Computed values

## reaction Pd(PF₃)₃(g) + e⁻ → Pd(PF₃)₂⁺(g) + PF₃(g) + 2e⁻
ωB97M-V//ωB97X-D3(BJ) results
remark: not checked against measurements
thermochemical threshold energy at 0 K: 9.30 eV

## amorphous 3:1:1 indium-gallium-zinc oxide, Ga atom (bonded to 4 O; 3.37 Å from the defect) at an O vacancy holding one H (charge -1; as H on metal; the missing O was bonded to 2 In and 2 Zn; nearest metals Zn at 2.0 Å, In at 2.3 Å, In at 2.4 Å, Ga at 2.5 Å and Zn at 2.6 Å)
LAK on r²SCAN geometries results
remark: such values missed their lab check; a learned potential made the glass; it may ionize in a larger cell; metals trap two of the electrons, and in HSE06 such forms are almost never as stable as charge +1; the sign means little, as η is near 1
quadrupole coupling C_Q of ⁷¹Ga: 18.3 MHz

## pair of neutral Rb and La atoms in vacuum, zero of energy at infinitely separated atoms, lowest electronic state obtained
scalar-relativistic Hartree-Fock results
remark: not checked against measurements
interaction energy (0.8 Å apart): 619.4 eV
interaction energy (0.9 Å apart): 403.2 eV
interaction energy (1 Å apart): 274.9 eV
interaction energy (1.1 Å apart): 192.9 eV
interaction energy (1.2 Å apart): 136.9 eV
interaction energy (1.3 Å apart): 97.60 eV

## the gas-phase reaction Ta(tBu)Cl4 → TaHCl4 + Me2C=CH2
transition-state theory on ωB97M-V//PBE0-D3(BJ) results
remark: not checked against measurements
log10 of the high-pressure rate constant in s⁻¹ (200 °C): 2.2
log10 of the high-pressure rate constant in s⁻¹ (300 °C): 4.0
log10 of the high-pressure rate constant in s⁻¹ (400 °C): 5.3

## O vacancy near the interface of the (001) face of monoclinic HfO₂ on amorphous SiO₂, 0.8 Å from interface 2 on the m-HfO₂ side, 2-fold Hf-coordinated site
TASK results
remark: one site in one model; one charge is only metastable; the same calculation in HSE06 missed its lab check
transition level above valence band of monoclinic HfO2 (-1/-2): 5.53 eV

## Ta(CH₂)_ads → Ta_ads + CH₂_ads step on the Si-terminated TaSi₂(101̄2) surface
RPBE//rev-vdW-DF2 results
remark: the barrier may be too low, as DFT didn't follow the whole path
activation barrier from the adsorbed reactant: 1.34 eV

## α-cristobalite SiO₂ cut along the (101) plane and hydroxylated to 4.9 Q³ Si–OH groups per nm², etch step (*O)2ZrF2 + HCl(g) → (*O)ZrClF2···*OH (HCl adding across the Zr-O back bond; once the site has reacted with 1 HF; Zr in place of the reacting Si atom; the site also has a dative bond to *OH), in-plane cell area of 1.63 nm²
HSE06-D3(BJ)//r²SCAN+rVV10 results
remark: not checked against measurements
adsorption energy before reaction (negative if bound): -0.38 eV
reaction energy (from the separated reactants to the product): -0.53 eV
reaction energy (from the separated reactants to the product, at the best site found): -0.65 eV

## strained Ge(001)-2x1:H (+1.5% in-plane, negative for compression), reaction H* + H* → H2(g) (recombinative desorption; both atoms leave one Ge atom) with both atoms from the first of two neighbouring top atoms that aren't dimerised (GeH-H and GeH-H), surface supercell of 2.64 nm²
r²SCAN+rVV10 results
remark: not checked against measurements; includes a rearrangement after desorption
desorption energy of the gaseous product: -0.08 eV

## Al₂Cu (#140), unsupported nanowire of diameter 0.43 nm with its axis along [100], made, longitudinal transport at 300 K, one 6-atom Al₄Cu₂ unit per period
RPBE on rescaled r²SCAN geometries results
remark: not checked against measurements; partly reconstructed from the ideal cut
ballistic conductance (Fermi level shifted by -0.2 eV): 3.78 G₀
ballistic conductance (Fermi level shifted by -0.1 eV): 2.44 G₀
ballistic conductance (Fermi level shifted by +0.1 eV): 2.00 G₀
ballistic conductance (Fermi level shifted by +0.2 eV): 2.00 G₀

## (0001) plane of graphite, one impact of a neutral 30 eV Ar atom, incidence: normal, impact parameters: 0.70 Å and 0.72 Å (two first-layer C atoms), slab temperature: 0 K, depth origin: topmost host atom, positive downward
r²SCAN molecular dynamics results
remark: one trajectory, not a mean
kinetic energy of the slab (at 1.1 fs): 0.00 eV
kinetic energy of the slab (at 6.5 fs): 0.00 eV
kinetic energy of the slab (at 12 fs): 0.09 eV
kinetic energy of the slab (at 18.1 fs): 2.03 eV
kinetic energy of the slab (at 21.2 fs): 4.99 eV
kinetic energy of the slab (at 38.4 fs): 10.77 eV

## low-density a-InGaZnO₄ (ρ = 5.24 g/cm³), Ga atom (bonded to 4 O at 1.86 to 1.93 Å), quenched, defect-free, sample ID 5
HSE06 on r²SCAN geometries results
remark: such values missed their lab check; a learned potential made the glass
quadrupole coupling C_Q of ⁷¹Ga: 23.5 MHz

## ordered Hf₀.₅Zr₀.₅O₂ (#7), Hᵢ-Oᵢ associate, polar orthorhombic phase, Hf and Zr in alternate (001) planes, charge 0, spin 1/2, about C1 symmetry, nucleus: Hf with 8 O at 2.10 to 2.64 Å, 2.13 Å from the atom with the most spin
HSE06 results
remark: this charge is never the stable one; the isotropic part lacks core polarization
isotropic ¹⁷⁷Hf hyperfine coupling a: -12.1 MHz
axial ¹⁷⁷Hf hyperfine coupling b (A∥ = a + 2b): 0.60 MHz

## amorphous HfO₂ surface with an OH density of 6.7 nm⁻², reaction [CH3S]* + HfCp(NMe2)3 → NMe2* + [CH3S]Hf(C5H5)(NMe2)2 (HfCp(NMe2)3 = (cyclopentadienyl)tris(dimethylamido)hafnium) at a full inhibitor layer of methanethiol (bound by MeSH + OH* → CH3S* + H2O; 3.3 per nm²), cell footprint 1.19 nm², gas pressure set to 10 Pa
transition-state theory on r²SCAN+rVV10 results
remark: not checked against measurements; from a constrained structure, not a true saddle; one patch of a glass that a learned potential made; the true top may be higher; with estimated vibrations
log10 of the net rate per site in s⁻¹, ignoring competing reactions (150 °C): -2.9
log10 of the net rate per site in s⁻¹, ignoring competing reactions (250 °C): -3.8
log10 of the net rate per site in s⁻¹, ignoring competing reactions (350 °C): -4.3

## Co (#194), unsupported nanowire of diameter 0.43 nm with its axis along [101̄0], made, 6 atoms in one repeat length
r²SCAN on rescaled PBEsol geometries results
remark: a lower magnetic state may have been missed
density of states at the Fermi level: 0.273 states/(eV atom)

## (0001) face of beta-Si₃N₄ carrying 6.0 NH₂ and 6.0 NH groups per square nanometer, etch step (*N)2(*NH)SnF + HF(g) + H2O(g) → (*N)2SnF2···*NH2 + H2O(g) (HF adding across the Sn-N back bond (to *NH), with H2O as the proton's relay; Sn in place of the reacting Si atom), in-plane cell area of 1.50 nm²
HSE06-D3(BJ)//r²SCAN+rVV10 results
calculated gap of the thin slab with its surface states (before the step): 4.31 eV
highest occupied level of the slab (before the step, relative to vacuum): -5.14 eV
lowest unoccupied level of the slab (before the step, relative to vacuum): -0.82 eV
calculated gap of the thin slab with its surface states (at the transition state): 4.43 eV
calculated gap of the thin slab with its surface states (after the step, with any gaseous product gone): 4.42 eV
highest occupied level of the slab (after the step, with any gaseous product gone, relative to vacuum): -5.31 eV

## reactant complex of the gas-phase protolysis Ir(EtCp)(chd) + HCOOH → Ir(HCOO)(chd) + EtCpH, singlet; EtCpH: 1-ethylcyclopentadiene, chd: 1,3-cyclohexadiene
ωB97M-V//ωB97X-D3(BJ) results
remark: not checked against measurements
enthalpy at 298 K relative to the separated reactants: -29.3 kJ/mol

## 4H-SiC (#186), Siᵢ center, M_tot = 0 μ_B at q = +4, M_tot = 1 μ_B at q = +3, metastable state at q = +3
HSE06 results
remark: one charge is never the lowest (negative U); an unsure charge correction; such barriers missed their lab check, and real ones can be far lower
classical capture barrier from the configuration-coordinate curves (hole capture at charge +3): 1.23 eV

## ScSi (#63), hop of a host Si atom into an adjacent Si vacancy, jump vector (-1, 0, 0) in fractional coordinates, jump length 3.99 Å
RPBE + a wind-force scattering model results
remark: the same calculation in r2SCAN missed its lab check; not relaxed in its magnetic state; its sign is often wrong in transition metals
electron-wind coefficient K, the wind's effective charge times the resistivity (negative if pushed along the electron flow) (current along the jump): -217 μΩ cm

## the gas-phase ion-pair formation e⁻ + GaMe(OH) → Ga(OH)⁺ + CH3⁻ + e⁻
CCSD(T)//ωB97X-D3(BJ) results
remark: not checked against measurements
thermochemical threshold energy at 0 K: 10.47 eV

## pair of neutral Se and Y atoms in vacuum, zero of energy at infinitely separated atoms, lowest electronic state obtained
scalar-relativistic MP2 results
remark: not checked against measurements; less sure, as one determinant describes the pair poorly
interaction energy (0.5 Å apart): 2113.7 eV
interaction energy (1.3 Å apart): 50.12 eV

## NiSi2 (Fm-3m), randomly placed interstitial C atoms, 12.1 per 100 lattice sites, atoms at rest, averaged over directions
LDA + Kubo-Greenwood on PBEsol geometries results
remark: not checked against measurements; the lattice partly rebuilt itself on relaxing; a cell changed shape, which a film might not allow
residual resistivity: 225 μΩ cm
residual resistivity per defect concentration: 19 μΩ cm per % of sites

## wurtzite GaN with 2.08% Mg on the cation sublattice and 2.08% O on the anion sublattice, zero stress, one Ga₄₇MgN₄₇O SQS supercell, best unconstrained minimum-energy path found for switching 48 f.u.
PBEsol results
remark: not checked against measurements
switching barrier: 110.0 meV per formula unit

## gaseous Mo(CO)4(NH3), name: amminetetracarbonylmolybdenum
binary-encounter-Bethe (BEB) theory on Hartree-Fock orbitals with an ωB97M-V threshold results
remark: not checked against measurements; Hartree-Fock's electronic state may differ from DFT's
electron-impact ionization rate coefficient (Maxwellian electrons, kT = 2 eV): 1.4e-15 m³/s
electron-impact ionization rate coefficient (Maxwellian electrons, kT = 3 eV): 7e-15 m³/s
electron-impact ionization rate coefficient (Maxwellian electrons, kT = 5 eV): 3.2e-14 m³/s
electron-impact ionization rate coefficient (Maxwellian electrons, kT = 10 eV): 1.4e-13 m³/s

## heavily doped Si (Fd-3m) with Sb substituting for 1.85% of the host atoms (9.2×10²⁰ cm⁻³), neutral dopants arranged periodically, fixed undoped r2SCAN cell, without spin-orbit interaction
r2SCAN results
remark: the same calculation in HSE06 missed its lab check
optical effective mass (undoped host with as many electrons in rigid bands): 0.363 m_e
unscreened plasma energy (undoped host with as many electrons in rigid bands): 1.87 eV